Simulation summary

[DD-PBE0 on HSE06 geometries] β-Ga2O3 in C2/m, Li on Ga's site next to Zr on Ga's site, charge +1, spin 1, on the Ga site with 4 O at a mean 1.84 Å and the Ga site with 6 O at a mean 2.00 Å, about C1 symmetry, nucleus: Li with 4 O at 1.82 to 1.95 Å, part of the defect, 1.95 Å from the atom with the most spin: isotropic HFCC of ⁷Li = -3.17 MHz, anisotropic ⁷Li hyperfine constant b (A∥ = a + 2b) = -1.61 MHz, C_Q(⁷Li) = 0.17 MHz, net spin within the atom's Voronoi cell = -0.004 electrons